Relaxed structures from a DFT study of these cases, among others:
- the reaction HF(g) → HF(surface, split or whole) on GaN(0001), with OH on three in four of the top Ga atoms and H2O on the rest, after adsorbing 1.0 HF per nm²
- the removal of one surface atom as NH3(g) on GaN(0001), with OH on three in four of the top Ga atoms and H2O on the rest, after adsorbing 1.0 HF per nm²
- the reaction HF(g) → HF(surface, split or whole) on GaN(0001), with OH on three in four of the top Ga atoms and H2O on the rest, after adsorbing 1.9 HF per nm²
- the removal of one surface atom as NH3(g) on GaN(0001), with OH on three in four of the top Ga atoms and H2O on the rest, after adsorbing 1.9 HF per nm²
- the reaction HF(g) → HF(surface, split or whole) on GaN(0001), with OH on three in four of the top Ga atoms and H2O on the rest, after adsorbing 3.8 HF per nm²
- the removal of one surface atom as GaF3(g) on GaN(0001), with OH on three in four of the top Ga atoms and H2O on the rest, after adsorbing 3.8 HF per nm²
- the removal of one surface atom as NH3(g) on GaN(0001), with OH on three in four of the top Ga atoms and H2O on the rest, after adsorbing 3.8 HF per nm²
- the reaction HF(g) → HF(surface, split or whole) on GaN(0001), with OH on three in four of the top Ga atoms and H2O on the rest, after adsorbing 5.7 HF per nm²

They can include metastable forms and reference structures, such as a clean host or a free molecule. Learned potentials proposed many of the starting structures, and made any amorphous part.

The surface at one coverage (FGa48H25N48O12), relaxed in r2SCAN+rVV10 with the first 57 atoms held:
134
Lattice="11.0056 0 0 -5.5028 9.5311 0 0 0 31" pbc="T T F"
H 1.828 0.011 2
H -0.904 1.588 2.001
H 1.827 3.166 2.001
H 7.331 3.188 2
H 4.599 4.765 2.001
H 7.33 6.343 2
H 1.828 6.365 2.001
H -0.904 7.942 2.001
H 1.828 9.52 2.001
N 7.339 0.003 3.021
N 4.586 1.588 2.954
N 10.085 1.588 3.021
N 1.836 3.18 3.021
N 7.339 3.174 3.02
N -0.917 4.766 2.954
N 4.582 4.765 3.021
N -3.667 6.357 3.02
N 1.836 6.351 3.021
N -0.921 7.942 3.021
N 4.586 7.943 2.954
N -3.667 9.528 3.02
Ga 3.708 0.068 3.604
Ga 0.917 1.588 3.64
Ga 6.341 1.589 3.604
Ga 3.708 3.109 3.604
Ga -1.795 3.245 3.604
Ga 0.839 4.766 3.604
Ga 6.42 4.765 3.64
Ga -1.795 6.286 3.604
Ga 3.708 6.422 3.604
Ga 0.917 7.943 3.641
Ga 6.342 7.943 3.604
Ga 3.708 9.463 3.603
N 3.668 0 5.56
N 9.171 0 5.56
N 0.917 1.589 5.56
N 6.42 1.589 5.56
N -1.834 3.177 5.56
N 3.668 3.177 5.56
N 0.917 4.766 5.56
N 6.42 4.766 5.56
N -1.834 6.354 5.56
N 3.668 6.354 5.56
N -4.586 7.943 5.56
N 0.917 7.943 5.56
Ga 1.834 0 6.198
Ga 7.337 0 6.198
Ga -0.917 1.589 6.198
Ga 4.586 1.589 6.198
Ga 1.834 3.177 6.198
Ga 7.337 3.177 6.198
Ga -0.917 4.766 6.198
Ga 4.586 4.766 6.198
Ga -3.669 6.354 6.198
Ga 1.834 6.354 6.198
Ga -0.917 7.943 6.198
Ga 4.586 7.943 6.198
N 4.581 1.587 8.134
N 10.09 1.58 8.139
N 1.833 3.176 8.128
N 7.335 3.175 8.125
N -0.921 4.768 8.134
N 4.585 4.777 8.139
N -3.663 6.354 8.136
N -3.666 9.529 8.137
N 1.831 9.521 8.149
N 1.833 6.363 8.152
N -0.911 7.944 8.156
N 4.585 7.943 8.154
Ga 3.668 0.005 8.798
Ga 0.925 1.588 8.778
Ga 6.414 1.589 8.776
Ga 3.668 3.179 8.768
Ga 9.169 3.177 8.766
Ga 0.913 4.763 8.777
Ga 6.427 4.763 8.772
Ga -1.833 6.351 8.799
Ga 3.665 6.361 8.806
Ga -4.58 7.94 8.793
Ga 0.916 7.942 8.829
Ga 3.664 9.529 8.802
N 0.928 1.591 10.71
N 6.406 1.595 10.699
N 3.668 3.191 10.699
N 9.167 3.167 10.696
N 0.906 4.754 10.701
N 6.429 4.756 10.697
N -4.567 7.938 10.732
N 3.668 0.017 10.75
N 9.164 0.001 10.769
N -1.83 6.341 10.752
N 3.663 6.36 10.78
N 0.915 7.941 10.804
Ga -0.908 1.599 11.291
Ga 4.599 4.758 11.291
Ga 1.837 0.005 11.377
Ga 7.311 0.031 11.396
Ga 4.587 1.615 11.364
Ga 1.84 3.187 11.36
Ga 7.337 3.164 11.354
Ga -0.918 4.741 11.36
Ga 1.806 6.32 11.397
Ga 7.338 6.334 11.377
Ga -0.941 7.945 11.381
Ga 4.612 7.944 11.392
F -1.267 7.972 13.148
O 1.527 0.087 13.203
O 7.121 0.241 13.224
O -0.673 1.822 13.21
O 4.471 1.939 13.183
O 7.371 2.943 13.172
O 1.912 3.365 13.184
O -0.968 4.367 13.176
O 4.855 4.637 13.216
O 7.106 5.992 13.169
O 1.64 6.1 13.227
O 4.712 7.975 13.229
H 7.337 1.178 13.44
H -0.681 2.839 13.37
H 4.933 3.667 13.433
H 5.724 5.11 13.421
H 1.861 5.163 13.436
H 0.209 1.458 13.459
H 2.658 2.851 13.53
H 5.532 8.423 13.503
H 7.972 3.585 13.575
H 2.349 0.032 13.705
H 5.061 1.347 13.67
H -0.391 4.962 13.673
H -3.49 6.629 13.763
H 2.181 7.12 14.138
H 2.158 8.762 14.131
H 3.56 7.968 14.151
O 2.622 7.947 14.592

The surface at one coverage (FGa48H25N48O12), relaxed in r2SCAN+rVV10 with the first 57 atoms held:
134
Lattice="11.0056 0 0 -5.5028 9.5311 0 0 0 31" pbc="T T F"
H 1.828 0.011 2
H -0.904 1.588 2.001
H 1.827 3.166 2.001
H 7.331 3.188 2
H 4.599 4.765 2.001
H 7.33 6.343 2
H 1.828 6.365 2.001
H -0.904 7.942 2.001
H 1.828 9.52 2.001
N 7.339 0.003 3.021
N 4.586 1.588 2.954
N 10.085 1.588 3.021
N 1.836 3.18 3.021
N 7.339 3.174 3.02
N -0.917 4.766 2.954
N 4.582 4.765 3.021
N -3.667 6.357 3.02
N 1.836 6.351 3.021
N -0.921 7.942 3.021
N 4.586 7.943 2.954
N -3.667 9.528 3.02
Ga 3.708 0.068 3.604
Ga 0.917 1.588 3.64
Ga 6.341 1.589 3.604
Ga 3.708 3.109 3.604
Ga -1.795 3.245 3.604
Ga 0.839 4.766 3.604
Ga 6.42 4.765 3.64
Ga -1.795 6.286 3.604
Ga 3.708 6.422 3.604
Ga 0.917 7.943 3.641
Ga 6.342 7.943 3.604
Ga 3.708 9.463 3.603
N 3.668 0 5.56
N 9.171 0 5.56
N 0.917 1.589 5.56
N 6.42 1.589 5.56
N -1.834 3.177 5.56
N 3.668 3.177 5.56
N 0.917 4.766 5.56
N 6.42 4.766 5.56
N -1.834 6.354 5.56
N 3.668 6.354 5.56
N -4.586 7.943 5.56
N 0.917 7.943 5.56
Ga 1.834 0 6.198
Ga 7.337 0 6.198
Ga -0.917 1.589 6.198
Ga 4.586 1.589 6.198
Ga 1.834 3.177 6.198
Ga 7.337 3.177 6.198
Ga -0.917 4.766 6.198
Ga 4.586 4.766 6.198
Ga -3.669 6.354 6.198
Ga 1.834 6.354 6.198
Ga -0.917 7.943 6.198
Ga 4.586 7.943 6.198
N 1.83 0.003 8.137
N -0.912 1.593 8.134
N 4.579 1.593 8.14
N 1.835 3.181 8.14
N 7.333 3.171 8.136
N -0.922 4.762 8.135
N 4.596 4.761 8.134
N 1.83 6.356 8.144
N 4.593 7.941 8.141
N 1.828 9.522 8.145
N -3.67 6.359 8.152
N -0.908 7.945 8.155
Ga 3.668 0 8.767
Ga 9.175 0.003 8.763
Ga 0.921 1.595 8.789
Ga 6.409 1.585 8.789
Ga 3.668 3.184 8.803
Ga 9.167 3.179 8.784
Ga 0.905 4.763 8.79
Ga 6.428 4.765 8.778
Ga 3.674 6.343 8.772
Ga -1.833 6.355 8.807
Ga -4.58 7.946 8.787
Ga 0.917 7.936 8.802
O -1.801 6.312 10.632
N 9.187 0.013 10.693
N 3.614 0.073 10.7
N 0.91 1.613 10.727
N 6.404 1.569 10.728
N 3.664 3.19 10.741
N 9.166 3.175 10.73
N 6.4 4.672 10.715
N 0.887 4.767 10.734
N 3.68 6.335 10.699
N 1.038 7.929 10.79
N -4.63 8.042 10.754
H 6.964 5.447 11.066
H -4.059 7.278 11.118
H 0.081 7.843 11.134
H -1.531 8.719 11.06
Ga -0.915 1.604 11.326
Ga -0.975 4.827 11.322
Ga 4.531 7.934 11.344
Ga 7.38 0.044 11.382
Ga 1.816 0.07 11.437
Ga 4.587 1.61 11.407
Ga 7.352 3.128 11.392
Ga 1.826 3.194 11.389
Ga 4.589 4.76 11.44
Ga 1.875 6.278 11.369
F -1.155 4.819 13.092
O 7.661 0.314 13.2
O 10.162 1.418 13.214
O 4.366 1.531 13.214
O 7.21 2.899 13.203
O 1.625 3.253 13.218
O 4.649 4.906 13.226
O 1.963 6.083 13.25
O 4.186 7.908 13.157
O -3.506 9.496 13.24
H 7.429 1.269 13.383
H 2.827 0.402 13.499
H 1.621 5.185 13.467
H -0.04 1.858 13.552
H 2.417 2.872 13.626
H 4.924 2.18 13.664
H 7.77 3.501 13.708
Ga 3.767 6.247 14.001
Ga 3.871 9.454 14.201
H -4.584 9.185 14.625
N 5.602 9.15 15.253
H 5.494 8.214 15.648
H 2.016 9.457 15.635
O 3.875 6.562 15.751
O 2.96 9.33 15.769
H 0.224 0.263 16.026
H 3.35 7.342 15.996

The surface at one coverage (F2Ga48H26N48O12), relaxed in r2SCAN+rVV10 with the first 57 atoms held:
136
Lattice="11.0056 0 0 -5.5028 9.5311 0 0 0 31" pbc="T T F"
H 1.828 0.011 2
H -0.904 1.588 2.001
H 1.827 3.166 2.001
H 7.331 3.188 2
H 4.599 4.765 2.001
H 7.33 6.343 2
H 1.828 6.365 2.001
H -0.904 7.942 2.001
H 1.828 9.52 2.001
N 7.339 0.003 3.021
N 4.586 1.588 2.954
N 10.085 1.588 3.021
N 1.836 3.18 3.021
N 7.339 3.174 3.02
N -0.917 4.766 2.954
N 4.582 4.765 3.021
N -3.667 6.357 3.02
N 1.836 6.351 3.021
N -0.921 7.942 3.021
N 4.586 7.943 2.954
N -3.667 9.528 3.02
Ga 3.708 0.068 3.604
Ga 0.917 1.588 3.64
Ga 6.341 1.589 3.604
Ga 3.708 3.109 3.604
Ga -1.795 3.245 3.604
Ga 0.839 4.766 3.604
Ga 6.42 4.765 3.64
Ga -1.795 6.286 3.604
Ga 3.708 6.422 3.604
Ga 0.917 7.943 3.641
Ga 6.342 7.943 3.604
Ga 3.708 9.463 3.603
N 3.668 0 5.56
N 9.171 0 5.56
N 0.917 1.589 5.56
N 6.42 1.589 5.56
N -1.834 3.177 5.56
N 3.668 3.177 5.56
N 0.917 4.766 5.56
N 6.42 4.766 5.56
N -1.834 6.354 5.56
N 3.668 6.354 5.56
N -4.586 7.943 5.56
N 0.917 7.943 5.56
Ga 1.834 0 6.198
Ga 7.337 0 6.198
Ga -0.917 1.589 6.198
Ga 4.586 1.589 6.198
Ga 1.834 3.177 6.198
Ga 7.337 3.177 6.198
Ga -0.917 4.766 6.198
Ga 4.586 4.766 6.198
Ga -3.669 6.354 6.198
Ga 1.834 6.354 6.198
Ga -0.917 7.943 6.198
Ga 4.586 7.943 6.198
N 4.582 1.6 8.148
N 10.087 1.585 8.131
N 1.841 3.161 8.143
N 7.336 3.181 8.134
N -0.908 4.768 8.128
N -3.666 6.349 8.135
N 1.836 6.359 8.146
N -0.916 7.946 8.14
N 4.592 7.943 8.145
N -3.671 9.528 8.138
N 1.827 9.526 8.143
N 4.576 4.771 8.152
Ga 3.665 0.008 8.786
Ga 0.909 1.579 8.796
Ga 6.416 1.592 8.776
Ga -1.825 3.183 8.765
Ga 3.666 3.182 8.825
Ga 0.925 4.753 8.773
Ga 6.415 4.769 8.78
Ga -1.829 6.348 8.78
Ga 3.67 6.368 8.808
Ga -4.578 7.936 8.799
Ga 0.91 7.939 8.797
Ga 3.668 9.529 8.783
N 3.671 0.016 10.721
N 0.887 1.563 10.73
N 6.424 1.6 10.725
N -1.825 3.195 10.693
N 0.935 4.742 10.698
N 6.416 4.764 10.714
N -1.815 6.343 10.714
N -4.561 7.92 10.742
N 3.656 9.526 10.721
N 3.666 3.192 10.8
N 3.667 6.387 10.771
N 0.905 7.936 10.762
Ga 7.335 0.005 11.323
Ga 7.348 3.188 11.278
Ga 1.825 6.328 11.329
Ga -0.943 7.947 11.348
Ga 4.593 1.589 11.397
Ga 10.056 1.593 11.362
Ga 1.803 3.15 11.387
Ga -0.898 4.766 11.366
Ga 4.598 4.794 11.396
Ga -3.639 6.331 11.369
Ga 4.617 7.971 11.405
Ga -3.661 9.527 11.378
F 7.146 0.095 13.132
F -1.214 7.911 13.125
O 1.726 0.079 13.211
O 4.672 1.489 13.232
O 9.708 1.817 13.166
O 1.616 2.966 13.222
O 7.563 3.273 13.2
O -0.707 4.834 13.198
O 4.732 5.002 13.222
O 1.628 6.044 13.184
O 7.392 5.954 13.183
O 4.709 8.277 13.216
H 1.473 2.014 13.399
H 8.412 2.744 13.393
H 7.674 4.241 13.423
H 0.716 5.664 13.39
H 5.458 0.996 13.511
H -0.379 3.977 13.514
H 5.555 5.446 13.491
H 5.62 8.505 13.477
H 9.732 0.962 13.619
H -2.902 6.435 13.628
H -2.928 9.371 13.608
H 2.028 6.716 13.911
H 4.143 2.501 14.197
H 2.747 3.253 14.161
H 4.14 4.101 14.161
H 3.532 7.817 14.3
H 2.163 8.473 14.499
O 3.663 3.3 14.643
O 2.648 7.664 14.729

The surface at one coverage (F2Ga48H26N48O12), relaxed in r2SCAN+rVV10 with the first 57 atoms held:
136
Lattice="11.0056 0 0 -5.5028 9.5311 0 0 0 31" pbc="T T F"
H 1.828 0.011 2
H -0.904 1.588 2.001
H 1.827 3.166 2.001
H 7.331 3.188 2
H 4.599 4.765 2.001
H 7.33 6.343 2
H 1.828 6.365 2.001
H -0.904 7.942 2.001
H 1.828 9.52 2.001
N 7.339 0.003 3.021
N 4.586 1.588 2.954
N 10.085 1.588 3.021
N 1.836 3.18 3.021
N 7.339 3.174 3.02
N -0.917 4.766 2.954
N 4.582 4.765 3.021
N -3.667 6.357 3.02
N 1.836 6.351 3.021
N -0.921 7.942 3.021
N 4.586 7.943 2.954
N -3.667 9.528 3.02
Ga 3.708 0.068 3.604
Ga 0.917 1.588 3.64
Ga 6.341 1.589 3.604
Ga 3.708 3.109 3.604
Ga -1.795 3.245 3.604
Ga 0.839 4.766 3.604
Ga 6.42 4.765 3.64
Ga -1.795 6.286 3.604
Ga 3.708 6.422 3.604
Ga 0.917 7.943 3.641
Ga 6.342 7.943 3.604
Ga 3.708 9.463 3.603
N 3.668 0 5.56
N 9.171 0 5.56
N 0.917 1.589 5.56
N 6.42 1.589 5.56
N -1.834 3.177 5.56
N 3.668 3.177 5.56
N 0.917 4.766 5.56
N 6.42 4.766 5.56
N -1.834 6.354 5.56
N 3.668 6.354 5.56
N -4.586 7.943 5.56
N 0.917 7.943 5.56
Ga 1.834 0 6.198
Ga 7.337 0 6.198
Ga -0.917 1.589 6.198
Ga 4.586 1.589 6.198
Ga 1.834 3.177 6.198
Ga 7.337 3.177 6.198
Ga -0.917 4.766 6.198
Ga 4.586 4.766 6.198
Ga -3.669 6.354 6.198
Ga 1.834 6.354 6.198
Ga -0.917 7.943 6.198
Ga 4.586 7.943 6.198
N 4.593 1.583 8.135
N 10.087 1.585 8.149
N 1.823 3.171 8.132
N 7.345 3.191 8.143
N -0.918 4.765 8.141
N 4.585 4.768 8.134
N 1.835 6.358 8.138
N -0.913 7.935 8.137
N 4.582 7.955 8.15
N -3.663 9.527 8.136
N 1.837 9.526 8.142
N 7.328 6.354 8.157
Ga 9.163 0.007 8.826
Ga 0.917 1.575 8.79
Ga 6.434 1.592 8.772
Ga -1.823 3.178 8.808
Ga 3.663 3.171 8.75
Ga 0.916 4.77 8.78
Ga 6.411 4.77 8.783
Ga -1.839 6.35 8.776
Ga 3.669 6.361 8.789
Ga -4.59 7.948 8.785
Ga 0.918 7.942 8.802
Ga -1.827 9.523 8.786
N 0.923 1.576 10.723
N 6.437 1.595 10.704
N 3.646 3.149 10.681
N 6.317 4.652 10.723
N 0.931 4.763 10.72
N -1.721 6.342 10.704
N 3.671 6.355 10.725
N 0.926 7.936 10.739
N -4.652 8.068 10.719
N -1.809 9.528 10.726
N 9.14 0.021 10.793
N -1.817 3.174 10.761
H 6.734 5.434 11.228
H -2.622 6.345 11.177
H 6.79 7.273 11.181
Ga 4.607 1.594 11.283
Ga 1.826 3.17 11.292
Ga 1.87 0.045 11.423
Ga 7.297 0.004 11.416
Ga -0.899 1.582 11.43
Ga 7.358 3.142 11.37
Ga -0.88 4.735 11.425
Ga 4.494 4.735 11.366
Ga 1.836 6.351 11.375
Ga -0.887 7.961 11.414
Ga 4.536 7.955 11.422
O 7.018 6.293 12.996
O 4.702 1.839 13.147
F 7.364 3.461 13.132
O 6.902 0.217 13.193
O -0.555 1.818 13.216
O 1.913 3.066 13.171
O 4.133 4.594 13.202
O -0.765 5.024 13.22
O 2.064 6.361 13.205
O -1.091 7.91 13.226
O 4.71 7.885 13.234
O -3.425 9.356 13.232
H -2.668 8.729 13.347
H 3.458 5.292 13.406
H 7.032 5.424 13.429
H 6.269 6.801 13.374
H 5.491 1.343 13.485
H 1.118 2.571 13.489
H -1.165 6.98 13.503
H 1.282 5.981 13.635
H 1.187 8.906 13.616
H -1.089 4.27 13.726
H 3.895 7.58 13.654
H 10.245 1.043 13.752
Ga 3.557 2.957 14.161
H 2.346 0.717 14.334
O 2.591 1.444 15.047
F 4.04 3.564 15.734
H 3.017 1.05 15.813

The surface at one coverage (F2Ga48H26N48O12), relaxed in r2SCAN+rVV10 with the first 57 atoms held:
136
Lattice="11.0056 0 0 -5.5028 9.5311 0 0 0 31" pbc="T T F"
H 1.828 0.011 2
H -0.904 1.588 2.001
H 1.827 3.166 2.001
H 7.331 3.188 2
H 4.599 4.765 2.001
H 7.33 6.343 2
H 1.828 6.365 2.001
H -0.904 7.942 2.001
H 1.828 9.52 2.001
N 7.339 0.003 3.021
N 4.586 1.588 2.954
N 10.085 1.588 3.021
N 1.836 3.18 3.021
N 7.339 3.174 3.02
N -0.917 4.766 2.954
N 4.582 4.765 3.021
N -3.667 6.357 3.02
N 1.836 6.351 3.021
N -0.921 7.942 3.021
N 4.586 7.943 2.954
N -3.667 9.528 3.02
Ga 3.708 0.068 3.604
Ga 0.917 1.588 3.64
Ga 6.341 1.589 3.604
Ga 3.708 3.109 3.604
Ga -1.795 3.245 3.604
Ga 0.839 4.766 3.604
Ga 6.42 4.765 3.64
Ga -1.795 6.286 3.604
Ga 3.708 6.422 3.604
Ga 0.917 7.943 3.641
Ga 6.342 7.943 3.604
Ga 3.708 9.463 3.603
N 3.668 0 5.56
N 9.171 0 5.56
N 0.917 1.589 5.56
N 6.42 1.589 5.56
N -1.834 3.177 5.56
N 3.668 3.177 5.56
N 0.917 4.766 5.56
N 6.42 4.766 5.56
N -1.834 6.354 5.56
N 3.668 6.354 5.56
N -4.586 7.943 5.56
N 0.917 7.943 5.56
Ga 1.834 0 6.198
Ga 7.337 0 6.198
Ga -0.917 1.589 6.198
Ga 4.586 1.589 6.198
Ga 1.834 3.177 6.198
Ga 7.337 3.177 6.198
Ga -0.917 4.766 6.198
Ga 4.586 4.766 6.198
Ga -3.669 6.354 6.198
Ga 1.834 6.354 6.198
Ga -0.917 7.943 6.198
Ga 4.586 7.943 6.198
N 1.825 0.003 8.133
N -0.911 1.586 8.126
N 1.844 3.183 8.137
N 7.335 3.17 8.14
N -0.922 4.762 8.129
N 4.594 4.756 8.147
N 1.838 6.362 8.137
N -0.914 7.941 8.149
N 4.591 7.944 8.142
N 1.825 9.529 8.147
N 4.58 1.591 8.153
N 7.333 6.358 8.155
Ga 9.173 0.007 8.776
Ga 0.917 1.602 8.784
Ga 6.413 1.589 8.803
Ga -1.828 3.169 8.782
Ga 3.666 3.177 8.821
Ga 0.909 4.767 8.769
Ga 6.432 4.762 8.78
Ga -1.834 6.35 8.809
Ga 3.678 6.351 8.776
Ga -4.583 7.947 8.787
Ga 0.913 7.938 8.784
Ga -1.843 9.524 8.759
O -1.803 6.303 10.637
N 3.597 0.048 10.691
N 9.167 0.014 10.701
N 0.914 1.633 10.702
N -1.814 3.166 10.712
N 6.402 4.661 10.725
N 0.897 4.779 10.698
N 3.687 6.347 10.713
N 6.407 1.582 10.765
N 3.665 3.173 10.79
N 1.015 7.928 10.754
N -4.634 8.045 10.754
H -1.548 8.692 11.048
H 6.962 5.44 11.076
H -4.061 7.283 11.118
H 0.06 7.83 11.099
Ga -0.956 4.814 11.295
Ga 1.861 6.294 11.34
Ga 7.364 0.031 11.379
Ga 1.797 0.093 11.419
Ga -0.901 1.597 11.406
Ga 4.581 1.567 11.412
Ga 7.398 3.128 11.396
Ga 1.804 3.198 11.395
Ga 4.588 4.769 11.408
Ga 4.533 7.962 11.373
F -1.083 4.761 13.082
O 1.968 0.2 13.233
O 4.594 1.277 13.229
O -0.663 1.373 13.184
O 7.553 3.127 13.223
O 1.687 3.448 13.219
O 4.652 5.011 13.218
O 1.954 6.053 13.214
O 4.25 7.96 13.204
O 2.091 9.527 13.214
H 1.721 5.075 13.362
H 1.208 0.758 13.484
H 3.714 0.921 13.478
H 0.842 3.098 13.543
H 8.402 3.511 13.494
H 6.952 0.493 13.739
Ga 3.682 6.365 13.956
Ga 9.408 0.133 14.137
H 5.073 4.016 14.073
H 5.042 2.377 14.182
H 6.43 3.162 14.22
O 5.484 3.19 14.625
H -4.758 8.863 15.032
F 8.45 0.715 15.534
N 5.354 9.054 15.478
O 3.805 6.645 15.72
H 4.996 8.196 15.908
H -0.026 0.22 16.204
H 3.342 6.025 16.286

The surface at one coverage (F2Ga48H26N48O12), relaxed in r2SCAN+rVV10 with the first 57 atoms held:
136
Lattice="11.0056 0 0 -5.5028 9.5311 0 0 0 31" pbc="T T F"
H 1.828 0.011 2
H -0.904 1.588 2.001
H 1.827 3.166 2.001
H 7.331 3.188 2
H 4.599 4.765 2.001
H 7.33 6.343 2
H 1.828 6.365 2.001
H -0.904 7.942 2.001
H 1.828 9.52 2.001
N 7.339 0.003 3.021
N 4.586 1.588 2.954
N 10.085 1.588 3.021
N 1.836 3.18 3.021
N 7.339 3.174 3.02
N -0.917 4.766 2.954
N 4.582 4.765 3.021
N -3.667 6.357 3.02
N 1.836 6.351 3.021
N -0.921 7.942 3.021
N 4.586 7.943 2.954
N -3.667 9.528 3.02
Ga 3.708 0.068 3.604
Ga 0.917 1.588 3.64
Ga 6.341 1.589 3.604
Ga 3.708 3.109 3.604
Ga -1.795 3.245 3.604
Ga 0.839 4.766 3.604
Ga 6.42 4.765 3.64
Ga -1.795 6.286 3.604
Ga 3.708 6.422 3.604
Ga 0.917 7.943 3.641
Ga 6.342 7.943 3.604
Ga 3.708 9.463 3.603
N 3.668 0 5.56
N 9.171 0 5.56
N 0.917 1.589 5.56
N 6.42 1.589 5.56
N -1.834 3.177 5.56
N 3.668 3.177 5.56
N 0.917 4.766 5.56
N 6.42 4.766 5.56
N -1.834 6.354 5.56
N 3.668 6.354 5.56
N -4.586 7.943 5.56
N 0.917 7.943 5.56
Ga 1.834 0 6.198
Ga 7.337 0 6.198
Ga -0.917 1.589 6.198
Ga 4.586 1.589 6.198
Ga 1.834 3.177 6.198
Ga 7.337 3.177 6.198
Ga -0.917 4.766 6.198
Ga 4.586 4.766 6.198
Ga -3.669 6.354 6.198
Ga 1.834 6.354 6.198
Ga -0.917 7.943 6.198
Ga 4.586 7.943 6.198
N 1.814 0.001 8.142
N -0.92 1.593 8.149
N 4.578 1.588 8.137
N 1.835 3.171 8.135
N 7.339 3.183 8.137
N -0.915 4.769 8.131
N 4.599 4.763 8.142
N 1.845 6.352 8.128
N -0.92 7.936 8.137
N 1.841 9.521 8.13
N 7.329 6.363 8.174
N 4.593 7.946 8.157
Ga 6.424 1.581 8.746
Ga 0.913 7.933 8.748
Ga -1.847 9.518 8.739
Ga 9.174 -0.001 8.805
Ga 0.913 1.597 8.803
Ga -1.829 3.196 8.793
Ga 3.664 3.186 8.788
Ga 0.917 4.764 8.776
Ga 6.427 4.765 8.796
Ga -1.832 6.349 8.824
Ga 3.679 6.351 8.791
Ga -4.59 7.95 8.829
N 3.599 0.048 10.667
N 0.897 1.627 10.746
N 6.419 1.566 10.673
N -1.83 3.223 10.74
N 3.668 3.174 10.732
N 0.922 4.767 10.698
O -1.789 6.312 10.652
N 3.69 6.334 10.727
N 1.014 7.92 10.676
N 9.159 0.013 10.755
N 6.391 4.655 10.762
N -4.64 8.063 10.819
H 0.065 7.805 11.034
H -1.53 8.701 11.027
H 6.962 5.431 11.1
H -4.063 7.295 11.166
Ga -0.931 1.622 11.345
Ga 4.601 1.587 11.27
Ga 1.864 6.299 11.328
Ga 7.32 0.015 11.37
Ga 7.369 3.096 11.36
Ga 1.823 3.201 11.407
Ga 4.558 4.751 11.431
Ga -0.923 4.856 11.377
Ga 1.82 0.106 11.464
Ga 4.517 7.943 11.487
O 4.721 1.459 13.111
F 9.98 1.752 13.137
O 2.254 0.294 13.235
O 7.352 2.725 13.193
O 1.762 3.186 13.225
O -0.72 5.094 13.181
O 1.69 6.479 13.197
O 1.634 9.438 13.199
O 4.515 4.738 13.27
O 4.213 7.747 13.256
H 3.862 1.066 13.408
H 8.266 2.575 13.504
H 0.809 6.106 13.451
H 1.726 1.013 13.617
H 2.486 3.714 13.589
H -0.311 4.299 13.557
H 4.46 5.666 13.564
Ga 2.586 8.013 13.983
Ga 6.315 1.335 14.252
H 5.107 3.65 14.457
O 5.428 3.006 15.15
H -1.035 9.096 15.06
N 5.274 0.026 15.473
F 7.593 1.429 15.549
H 6.145 3.445 15.622
O 2.22 8.048 15.743
H 0.468 8.846 15.741
H 2.556 8.887 16.088
H 4.963 0.503 16.313
